crystal; symmetry; method; remark; result; experiment
CuCo2Hf3; Cmmm; DFT (r2SCAN); -; calculated energy gap including spin-orbit interaction 0.00 eV; -
BiGa2Y; P4/mmm; DFT (r2SCAN); -; "interband imaginary permittivity ε″ at 3 eV 13; interband imaginary permittivity ε″ at 5 eV 6.7"; -
PbSrGeO4; P212121; DFT (r2SCAN); -; ΔHf -2.17 eV atom⁻¹; -
VPt5Ge; P4/mmm; DFT (r2SCAN); -; "reflectance (λ = 450 nm) 63 %; reflectance (λ = 550 nm) 63 %; reflectance (λ = 633 nm) 59 %; reflectance (λ = 650 nm) 59 %"; -
Li6O5AsBr; F-43m; r2SCAN shifted to the HSE06 gap; -; "direct absorption edge (α = 10 μm⁻¹) 7.03 eV; direct absorption coefficient at 589 nm 0.00 per μm; theoretical maximum power conversion efficiency of a 0.5 μm thick solar cell from direct absorption 0.0 %"; -
Rb2VI5; Cm; r2SCAN+U+rVV10; -; "minimum vanadium–iodine bond distance d_min 2.57 Å; minimum rubidium–iodine bond distance d_min 3.73 Å"; -
SnGa3Ti12; Pmmm; DFT (r2SCAN); -; N(EF) including spin-orbit coupling 1.03 per eV per atom; -
YMg2Pt; Cmcm; DFT (r2SCAN); -; "shear elastic modulus 32.2 GPa; Young's modulus (Y) 84.1 GPa; transverse contraction ratio 0.31; D_calc 6.34 g/cm^3; bulk modulus (K) 72.3 GPa; universal anisotropy index A^U 0.63"; -
MnCr4Nb5; P4/mmm; DFT (r2SCAN); -; "mean net atomic charge of Nb from Bader analysis 0.42 e; mean net atomic charge of Cr from Bader analysis -0.34 e; mean net atomic charge of Mn from Bader analysis -0.73 e"; -
Ca3NiPd; P21/m; DFT (r2SCAN); -; "intraband plasma frequency 2.57 eV; Fermi velocity vF (rms) 3.48 ×10⁵ m/s; interconnect figure of merit ρλ 28.9 ×10⁻¹⁶ Ω m²; minimum plasma energy ħω_p 2.40 eV; largest intraband plasma frequency 2.74 eV; electrical resistivity times electron mean free path (ρ·λ) for transport along the best axis 22.5 ×10⁻¹⁶ Ω m²"; -
BaAg2SiSe4; I222; r2SCAN+rVV10; -; volume 25.8 Å³ per atom; -
Mn2YGeC; Cmcm; DFT (r2SCAN); -; "shear elastic modulus 69.7 GPa; Young's modulus (Y) 169 GPa; transverse contraction ratio 0.21; D_calc 6.26 g/cm^3; bulk modulus (K) 96.3 GPa; universal anisotropy index A^U 0.29"; -
Au2PoS; Cm; r2SCAN+rVV10; -; "σ_abs/V for a small spherical nanoparticle in water at λ = 400–700 nm 15 μm²/μm³; σ_abs/V for a small spherical nanoparticle in water at λ = 700–1350 nm 2.0 μm²/μm³"; -
Ta3NpNa4N8; R-3m; DFT (r2SCAN); -; ΔHf -1.10 eV atom⁻¹; -
TaY2LiO6; R3; r2SCAN shifted to the HSE06 gap; -; "direct absorption edge (α = 1 μm⁻¹) 6.22 eV; calculated E_onset − Eg 0.05 eV; direct absorption edge (α = 10 μm⁻¹) 6.31 eV; direct absorption coefficient at 589 nm 0.00 per μm; theoretical maximum power conversion efficiency of a 0.5 μm thick solar cell from direct absorption 0.0 %"; -
USb2O6; C2/m; r2SCAN + spin-orbit coupling; -; Eg (r2SCAN+SOC) 1.24 eV; -
CeCa3Na2Se6; C2/m; r2SCAN+rVV10; -; "m* of holes at 4° from the a-axis 1.4 m₀; m*h,b 1.9 m₀; hole effective mass at 4° from the normal to the ab plane 4.0 m₀"; -
WNd2O6; C2/c; DFT (r2SCAN); 4f levels left out; "energy above the convex hull 0.0 meV per atom; D_calc 7.48 g/cm^3; ΔEf with SOC -3.207 eV atom⁻¹"; density 7.55 g/cm³ (monoclinic, scheelite-related, single crystal, X-ray density, X-ray diffraction), formation enthalpy -2831 kJ/mol
K4CrO5; I4; r2SCAN shifted to the HSE06 gap; -; "n(0) 1.93; high-frequency dielectric constant 3.71; refractive index n (λ = 589 nm) 2.05; birefringence in the long-wavelength limit 0.227; birefringence value (Δn) at λ = 589 nm 0.317; direct absorption edge (α = 1 μm⁻¹) 3.09 eV"; -
scheelite-type NaIO4; -; DFT (r2SCAN); -; "shear elastic modulus 18.2 GPa; Young's modulus (Y) 46.4 GPa; transverse contraction ratio 0.27; D_calc 4.24 g/cm^3; bulk modulus (K) 34.0 GPa; universal anisotropy index A^U 0.13"; density 4.17 g/cm³
AuNi4Er; F-43m; DFT (r2SCAN); -; density of states at the Fermi energy 0.84 per eV per atom; -
AuNi4Ho; F-43m; DFT (r2SCAN); -; "site-projected moment m(Ho), neglecting 4f moments -0.06 μ_B; site-projected moment m(Ni), neglecting 4f moments 0.41 μ_B"; -
BePuF5; C2/c; DFT (r2SCAN); -; local magnetic moment on Pu 4.39 μ_B; -
AuNbTi2N; P4/mmm; DFT (r2SCAN); -; "interband imaginary permittivity ε″ at 0.5 eV 50; interband imaginary permittivity ε″ at 0.75 eV 46; interband imaginary permittivity ε″ at 1 eV 39; interband imaginary permittivity ε″ at 1.25 eV 29; interband imaginary permittivity ε″ at 1.5 eV 27; interband imaginary permittivity ε″ at 2 eV 27"; -
SrCa2S3; Immm; DFT (r2SCAN); -; "∂Eg/∂p -37.4 meV/GPa; calculated bandgap volume deformation potential αV 2.16 eV; calculated hydrostatic deformation potential of the lowest direct gap (dE/d ln V) 1.43 eV; bulk modulus (K) 57.8 GPa"; -
BiLa4Te7; P-4m2; r2SCAN+rVV10; -; "mean net atomic charge of La from Bader analysis 1.69 e; mean net atomic charge of Bi from Bader analysis -0.31 e; mean net atomic charge of Te from Bader analysis -0.92 e"; -
Al2YbSi2; P-3m1; DFT (r2SCAN); -; "reflectance (λ = 450 nm) 48 %; reflectance (λ = 550 nm) 40 %; reflectance (λ = 633 nm) 41 %; reflectance (λ = 650 nm) 41 %"; -
MnMoO3(SeO3)·H2O; P-1; hybrid DFT (HSE06); -; magnitude of the largest Mn magnetic moment within atomic spheres 4.23 μ_B; -
In5RuCe; P4/mmm; DFT (r2SCAN); -; "minimum ruthenium–indium bond distance d_min 2.76 Å; shortest In–In bond length 2.93 Å; minimum cerium–indium bond distance d_min 3.30 Å"; -
Sc20Si12C; P2/m; DFT (r2SCAN); -; "Sc 3d contribution to N(EF) in states per eV per Sc atom 0.75; Si 3p contribution to N(EF) in states per eV per Si atom 0.084; C 2p contribution to N(EF) in states per eV per C atom 0.10"; -
ScCu5Ga7; Imm2; DFT (r2SCAN); -; "real permittivity ε′ at 633 nm -5.5; absorptive part ε2 of the complex permittivity for 633 nm light 37"; -
SrFe2Se4O12; P2/m; r2SCAN+U; -; largest spin magnetic moment in an atom-centered sphere 4.02 μ_B; -